Calculated properties

Task: estimate the rev-vdW-DF2//r2SCAN+rVV10 result for the reaction O-Sn(NMe2)3* → O-Sn(NMe2)(NMeCH2)* + HNMe2 (hydrogen transfer between ligands; following O-H* + Sn(NMe2)4 → O-Sn(NMe2)3* + HNMe2; the grafted Sn is bonded to one O of the surface) on α-cristobalite SiO2(101) with 4.9 single silanols per nm² (1.63 nm² cell) (remark: not checked against measurements; a lower path may exist; other bonds change too).
Answer: reverse barrier (from the adsorbed products) 2.15 eV

Q: What does ωB97M-V//ωB97X-D3(BJ) give for the gas-phase dissociative ionization e⁻ + Sn(allyl)Me3 → Sn(allyl)Me2 + CH3⁺ + 2 e⁻ (remark: not checked against measurements)?
A: The thermochemical threshold energy at 0 K is 12.69 eV.

Task: estimate the ωB97M-V/SMD//B3LYP-D4 result for the third intermediate in the aqueous cleavage of the Si-N bond of Si(NH2)2F-NHSiH3 (a cluster model of silicon nitride) by HF2⁻ with NH4⁺ (3 further explicit waters, etchant at 1 mol/L, its parts already together, associative path; at this point: adduct).
Answer: Si-N Wiberg bond order (bond to the leaving group) 0.65, intrinsic atomic orbital charge on the central Si 1.88 e and intrinsic atomic orbital charge on the leaving N -1.20 e

Task: estimate the B2GP-PLYP-D3(BJ)//ωB97X-D3(BJ) result for the gas-phase dissociative ionization e⁻ + GeMe3(CH2tBu) → GeMe3⁺ + CH2tBu + 2 e⁻ (remark: not checked against measurements).
Answer: thermochemical threshold energy at 0 K 9.55 eV

Task: estimate the r2SCAN+rVV10 result for one H2O molecule on free-standing monolayer h-BN with a ten-atom hole (two fused rings) whose 8 rim atoms each carry one H (the relaxed defect's two sides differ, and one is called the upper) (remark: the molecule can also react with the sheet).
Answer: zero-point correction to the energy relative to the free gas (at the transition state for passing through) 0.053 eV

Task: estimate the PBEsol ΔSCF on r2SCAN+rVV10 geometries result for a C atom (in C4H11NSi; bonded to 3 H and C; one of 2 alike) of the adsorbed product of the step N-SiH2(NEt2)* + H → N-SiH2(NEtCHMe)* + H2 (earlier: SiH2(NEt2)2 binds at N-H and loses NEt2 as HNEt2) on (0001) face of beta-Si3N4 bearing 6.0 NH2 and 6.0 NH species per square nanometre (coverage 0.67 × 10¹⁴ cm⁻²) (remark: not checked against measurements; the product may have lower forms).
Answer: core-level C 1s binding-energy shift (relative to C bonded to 3 H and C in gaseous SiH2(NEt2)2) -0.89 eV

Q: What does HSE06 on r2SCAN+rVV10 geometries give for a rutile TiO2 supercell (8 formula units) with 2 In and 1 W substituting for Ti atoms (stress-free Imm2 phase, lowest-energy configuration sampled) (remark: not checked against measurements)?
A: The calculated band gap is 3.78 eV.

Task: estimate the r2SCAN-D4//ωB97X-D3(BJ) result for the gas-phase dissociative electron attachment e⁻ + GaH2(NMe2) → GaH2⁻ + NMe2 (remark: not checked against measurements).
Answer: thermochemical threshold energy at 0 K 2.12 eV

Task: estimate the r2SCAN result for P42/nmc tetragonal Hf0.5Zr0.5O2:(Gd,F), Gd on 3.12% of cation sites, F on 1.56% of anion sites (zero pressure, one Zr16Hf15GdO63F SQS) (remark: not checked against measurements).
Answer: shortest edge of the pseudocubic cell 5.090 Å, middle edge of the pseudocubic cell 5.092 Å and longest edge of the pseudocubic cell 5.229 Å

Task: estimate the LAK result for La5B2N6 (#12) (r2SCAN-optimized geometry with lattice parameters b < c < a).
Answer: mean Fermi velocity 4.99 ×10⁵ m/s

Task: estimate the r2SCAN+rVV10 result for a gain peak (mostly the antisymmetric deformation of CH3 bonded to Si) in the infrared difference spectrum (after less before, reacting groups only, field normal to the surface, 20 cm-1 line width) of the step SiH3CH3(g) → SiH2CH3* + H* (at the two atoms of one dimer (bare Si and bare Si)) on bare Si(001) slab with the (2×1) reconstruction (cell covering 2.4 square nanometres) (remark: not checked against measurements; this method's intensities are noisy on Si and Ge, and weak ones by twofold or more; the product may have lower forms).
Answer: infrared intensity gained (per cell, as that of one line of the same height) 3.5 km/mol

Task: estimate the LAK on r2SCAN geometries result for a Ga atom (bonded to 4 O; 3.38 Å from the defect) at an O vacancy (charge +2; the missing O was bonded to 1 In and 3 Zn; nearest metals Zn at 1.9 Å, Zn at 2.1 Å, In at 2.6 Å, Zn at 2.9 Å and Ga at 3.3 Å) in amorphous InGaZnO4 quenched at 270 K/ps (remark: such values missed their lab check; a learned potential made the glass; includes a lasting rearrangement of the glass).
Answer: quadrupole coupling C_Q of ⁷¹Ga 31.6 MHz

Task: estimate the RPBE//rev-vdW-DF2 result for the cleavage of adsorbed CH3C(CH2)CH2 into a surface-bound trimethylenemethane ligand and one hydrogen adatom on Mo(111) (tmm: trimethylenemethane) (remark: not checked against measurements).
Answer: reaction energy (each species adsorbed separately) -0.39 eV

Q: What does transition-state theory on ωB97M-V//r2SCAN+rVV10 give for the reaction N-AlMeCl* + NH3 → N-AlCl(NH2)* + CH4 (co-reactant's ligand exchange; following N-H* + AlMe2Cl → N-AlMeCl* + CH4; the grafted Al is bonded to one N and one NH2 of the surface) on AlN(10-10) with Al-NH2 and N-H surface groups, one on each top Al and N atom (cell cross-section 0.93 nm² parallel to the surface) (remark: r2SCAN+rVV10 missed its lab check on barriers)?
A: The log10 of the rate of crossing the barrier in s⁻¹ (from the gas at 1 Torr, per free site, 100 °C) is -15.6, the log10 of the rate of crossing the barrier in s⁻¹ (from the gas at 1 Torr, per free site, 200 °C) is -11.8, the log10 of the rate of crossing the barrier in s⁻¹ (from the gas at 1 Torr, per free site, 300 °C) is -9.2, the log10 of the rate of crossing the barrier in s⁻¹ (from the gas at 1 Torr, per free site, 400 °C) is -7.4, the log10 of the rate constant of crossing the barrier in s⁻¹ (from the adsorbed state, 100 °C) is -9.9 and the log10 of the rate constant of crossing the barrier in s⁻¹ (from the adsorbed state, 200 °C) is -5.0.

Q: What does LAK + Boltzmann transport with a constant mean free path give for B2 ScCd (Pm-3m) (r2SCAN structure) (remark: the same calculation in r2SCAN missed its lab check)?
A: The ordinary weak-field Hall coefficient at 295 K (negative if electron-like) is 1.45 ×10⁻¹⁰ m³/C.

Task: estimate the rev-vdW-DF2//r2SCAN+rVV10 result for the reaction GaH(g) → GaH* (adsorption of a growth species) on unpassivated clean GaN(10-10) surface (cell cross-section 1.32 nm² parallel to the surface) (remark: not checked against measurements).
Answer: adsorption energy (negative if bound) -2.27 eV